At the LAK on r²SCAN geometries level, a Ga atom (neighbours O at 1.79, 1.84 and 1.90 Å; H at 1.64 Å; nearest metal Ga at 3.00 Å; 1.64 Å from the defect) at an O vacancy holding one H (charge +1; as H on metal; the missing O was bonded to 3 Ga; nearest metals Ga at 1.8 Å, Ga at 2.0 Å, Ga at 2.3 Å, Ga at 3.3 Å and Zn at 3.4 Å) in Ga-Zn-O in the amorphous phase (Ga:Zn at. ratio 2:1) (remark: such values missed their lab check; a learned potential made the glass) shows a ⁷¹Ga quadrupole coupling constant (C_Q) of 20.5 MHz and an EFG asymmetry parameter η of 0.36. At the transition-state theory on rev-vdW-DF2//r²SCAN+rVV10 level, the reaction Hf(NEtMe)4 → Hf(NEtMe)3* + NEtMe* (Hf(NEtMe)4 = tetrakis(ethylmethylamido)hafnium) at a full inhibitor layer of bis(dimethylamino)dimethylsilane (bound by SiMe2(NMe2)2 → SiC4H12N* + C2H6N*; 1.3 per nm²) on bare W(110) (1.48 nm² cell, gas at 10 Pa) (remark: not checked against measurements; an unconfirmed saddle; the inhibitors move aside, over an unknown barrier; the top may be a constrained point on the way into the layer; with estimated vibrations) shows a log10 of the forward rate constant from the adsorbed state (s⁻¹) at 250 °C of -17.2. According to HSE06, Mn_Hf in monoclinic hafnium oxide (charge -1, spin 2, about C1 symmetry, nucleus: Mn with 6 O at 1.88 to 2.26 Å, part of the defect and with the most spin) has an atomic spin population (Voronoi partitioning) of 3.849 electrons, a PAW-sphere s spin population of the atom of 0.023 electrons, a p-orbital spin population in the atom's PAW sphere of 0.027 electrons and an integrated d spin density inside the atomic PAW sphere of 3.767 electrons. According to RPBE//rev-vdW-DF2, the reaction Ru(cyclo[CCHCHCHCHCH])(chd)* → Ru(chd)* + cyclo[CCHCHCHCHCH]* on Ru(10-11) (chd: 1,3-cyclohexadiene) (remark: this method puts whole depositions too far uphill) has a reaction energy with each species adsorbed separately of -0.03 eV. At the rev-vdW-DF2//r²SCAN+rVV10 level, the reaction GeH4(g) → GeH3* + H* (dissociative adsorption; GeH3 goes to the P atom and H to the Ge atom) at the two atoms of one dimer (bare Ge and bare P) on clean Ge(001)-(2×1) (surface cell area 2.56 nm²) (remark: not checked against measurements) shows a binding energy before reaction (negative if bound) of -0.27 eV and an energy of the product relative to the separated reactants of -1.13 eV. According to PBEsol ΔSCF on r²SCAN+rVV10 geometries, a C atom (in C4H10Al; bonded to 3 H and C; one of 2 alike) of reacted AlEt3 (split into C4H10Al (on Ge) and C2H5 (on Si)) on H/Si0.5Ge0.5(100)-(2×1) with two H per dimer, one on each atom (θ = 0.82 nm⁻²) (remark: not checked against measurements; one random arrangement of the alloy; other products may be lower) has a C 1s XPS chemical shift vs. C bonded to 3 H and one C in gaseous triethylaluminium of -0.90 eV. At the LDA level, rutile TiO2 with 1 Zr for Ti in 8 formula units ((001) film at -2% biaxial strain, space group C2, the ideal rutile cell's axes a ≤ b) (remark: not checked against measurements; functionals disagree on whether it's polar; the cell is polar, so this may be a frozen ferroelectric's response; undoped rutile TiO2 comes out much too soft; includes local shifts around the defects) shows an ionic polarization calculated from formal charges of 4.2 μC/cm2. At the PBEsol + Boltzmann transport with a constant mean free path level, spinel CuZr2S4 (r²SCAN geometry) (remark: the same calculation in r2SCAN missed its lab check) shows an ordinary R_H at 295 K (low-field limit, negative if electron-like) of -8.15 ×10⁻¹⁰ m³/C.